amorphous SiO2 film surface with an areal OH density of 4.1/nm², tricarbonyl(2,3-dimethylbutadiene)ruthenium adsorbed on a full inhibitor layer of bis(dimethylamino)dimethylsilane (bound by SiMe2(NMe2)2 + H* → SiC4H12N* + C2H7N; 2.1 per nm²), 1.45 nm² cell, gas at 10 Pa; transition-state theory on HSE06-D3(BJ)//r²SCAN+rVV10 (remark: not checked against measurements; one patch of a glass that a learned potential made; the slab has a lower form; with estimated vibrations); log10 of the equilibrium fractional coverage by the intact molecule, ignoring reactions (250 °C): -8.0
amorphous Si3N4, surface groups: 4.3 NH2/nm² + 4.3 NH/nm², RuO4 adsorbed on a full inhibitor layer of butanoic acid (bound by nPrCOOH + NH2* → C4H7O2* + NH3; 4.3 per nm²), less one molecule per cell,, 1.16 nm² cell, gas at 10 Pa; transition-state theory on r²SCAN+rVV10 (remark: not checked against measurements; one patch of a glass that a learned potential made; the slab has a lower form; with estimated vibrations); log10 of the equilibrium fractional coverage by the intact molecule, ignoring reactions (250 °C): -7.4
clean W(110), methoxo(methyl)bis(methylcyclopentadienyl)hafnium adsorbed on a full inhibitor layer of butanal (bound by butanal → C4H7O* + ½ H2; 4.0 per nm²), less one molecule per cell,, 1.48 nm² cell, gas at 10 Pa; transition-state theory on optB88-vdW//r²SCAN+rVV10 (remark: not checked against measurements; with estimated vibrations); log10 of the equilibrium fractional coverage by the intact molecule, ignoring reactions (250 °C): -3.1
amorphous Al2O3 with 7.2 OH per nm², bis(ethylbenzene)molybdenum adsorbed on a full inhibitor layer of butylphosphonic acid (bound by BuPO3H2 + OH* → PC4H10O3* + H2O; 5.4 per nm²), less one molecule per cell,, 1.11 nm² cell, gas at 10 Pa; transition-state theory on rev-vdW-DF2//r²SCAN+rVV10 (remark: not checked against measurements; crowded by its periodic images; one patch of a glass that a learned potential made; the reference layer relaxed to a lower form; the slab has a lower form; with estimated vibrations); log10 of the equilibrium fractional coverage by the intact molecule, ignoring reactions (250 °C): -7.3